Simulation summary

RPBE//rev-vdW-DF2 predicts that Ni(dmap)2 adsorbed on Ni(111) (dmap: 1-dimethylamino-2-propoxide) (remark: the same calculation in rev-vdW-DF2 missed its lab check) has an adsorption energy ΔE_ads (exothermic negative) of 0.22 eV and an E_form (ref. Ni(s), CH4(g), H2O(g), NH3(g), H2(g)) of 12.80 eV.

DFT-PBEsol predicts that vacancy-mediated sulfur diffusion on the oxygen sublattice in alpha-alumina (path: the lowest for long-range travel, charge +2) (remark: not checked against measurements) has a migration barrier Em of 2.28 eV.

r2SCAN-D4/SMD//B3LYP-D4 predicts that the aqueous cleavage of the Si-O bond of Si(OH)3-OH by F⁻ (3 further explicit waters, etchant at 1 mol/L, associative path) (remark: this method missed its lab check) has a Gibbs free energy of the reactant complex relative to the separated reactants at 25 °C of 0.5 kJ mol⁻¹, an activation free energy from the separated reactants to the first transition state (Si–F bond formation) at 25 °C of 32.0 kJ mol⁻¹, a ΔG(INT) vs. separated reactants (adduct, 25 °C) of 26.5 kJ mol⁻¹, a Gibbs free energy ΔG at 25 °C of the second transition state, involving cleavage of the Si–O bond and 2 hydrogen transfers, referenced to infinitely separated reactants of 61.9 kJ mol⁻¹ and a free energy of the product complex with respect to the isolated reactants at 25 °C of 14.3 kJ mol⁻¹.

HSE06 on r2SCAN geometries predicts that an In atom (bonded to 6 O; 2.76 Å from the defect) at an O vacancy holding two H (charge +2; as one H on metal and a hydroxyl; the missing O was bonded to 2 In and 2 Zn; nearest metals In at 2.2 Å, In at 2.6 Å, Zn at 2.7 Å, Zn at 3.0 Å and In at 3.8 Å) in amorphous mixed oxide of indium, gallium and zinc in the atomic proportions 2:1:2 (remark: such values missed their lab check, which had only other elements; a learned potential made the glass; the structure isn't a minimum in HSE06) has a ¹¹⁵In NQCC (C_Q) of 328 MHz.

transition-state theory on HSE06-D3(BJ)//r2SCAN+rVV10 gives the reaction [CH3O3S]* + Hf(NMe2)4 → NMe2* + [CH3O3S]Hf(NMe2)3* (Hf(NMe2)4 = tetrakis(dimethylamido)hafnium) at a full inhibitor layer of methanesulfonic acid (bound by MeSO3H + OH* → CH3SO3* + H2O; 4.2 per nm²), less one molecule per cell, on non-crystalline HfO2 with 6.7 surface OH groups per square nanometer (1.19 nm² slab cell, gas phase at 10 Pa) (remark: not checked against measurements; from a constrained structure, not a true saddle; in the adsorbed product the ligand only bridges to the surface; one patch of a glass that a learned potential made; the product can fall back, so it assumes a further step that takes 1 s; the reference layer relaxed to a lower form; with estimated vibrations) a log10 of the net rate per site in s⁻¹ at 150 °C, for this reaction in the absence of competing ones of -15.5, a log10 of the net rate per site in s⁻¹ at 250 °C, for this reaction in the absence of competing ones of -16.5 and a log10 of the net rate per site in s⁻¹ at 350 °C, for this reaction in the absence of competing ones of -17.2.

harmonic transition-state theory on RPBE//rev-vdW-DF2 predicts that the reaction BO* → B* + O* on Mo(111) has a 200 °C forward rate constant, log10(k/s⁻¹) of 3.6, a 300 °C forward rate constant, log10(k/s⁻¹) of 5.1, a 400 °C forward rate constant, log10(k/s⁻¹) of 6.3 and a log₁₀(k_−1/s⁻¹), reverse step, per site with θ = 1 for each reacting adsorbate, T = 300 °C of 8.5.

RPBE//rev-vdW-DF2 predicts that CCHCC* → CHC* + C2* on W(110) (remark: not checked against measurements) has a ΔrE for separately adsorbed species of -1.33 eV.

rev-vdW-DF2 gives Ti(NH) adsorbed on N/Ti-terminated TiN(100) a net Bader charge of the adsorbate of 0.02 e, an adsorption-induced work function shift Δφ for a surface area of 1.07 nm² per adsorbate of 0.01 eV and a largest harmonic frequency of the adsorbed species of 3428 1/cm.

HSE06 on r2SCAN+rVV10 geometries predicts that polar orthorhombic (Pca21) ZrO2 with Ba on 3.12% of the cation sites and compensating vacancies on 1.56% of the O sites (stress-free, one quasi-random Zr31BaO63 cell) (remark: not checked against measurements) has a theoretical bandgap (counting any defect levels) of 5.29 eV.

PBE0-D3(BJ)//ωB97X-D3(BJ) gives the gas-phase dissociative electron attachment e⁻ + Co(MeCp)(CO) → Co(CO) + MeCp⁻ (remark: not checked against measurements) a thermochemical threshold Eth(0 K) of 2.22 eV.

transition-state theory on HSE06-D3(BJ)//r2SCAN+rVV10 predicts that HfCl4 adsorbed on a full inhibitor layer of aniline (bound by aniline → C6H6N* + H*; 1.4 per nm²) on SiO2 (amorphous, dried, strained exposed Si, 1.4 free OH/nm²) (1.45 nm² slab cell, gas phase at 10 Pa) (remark: not checked against measurements; one patch of a glass that a learned potential made; the slab has a lower form; with estimated vibrations) has a log₁₀ of the equilibrium fractional surface coverage of the undissociated molecule at 250 °C, reactions excluded of -1.2.

r2SCAN+rVV10 predicts that tetragonal (P42/nmc) ZrO2 with Sr on 6.25% of the cation sites and compensating vacancies on 3.12% of the O sites, with the dopants filling adjacent cation planes in turn, normal to the polar phase's c axis (stress-free, Zr30Sr2O62 cell) (remark: the tetragonal cell is distorted, and is tetragonal only on average) has a volume per cation site of 34.17 Å³.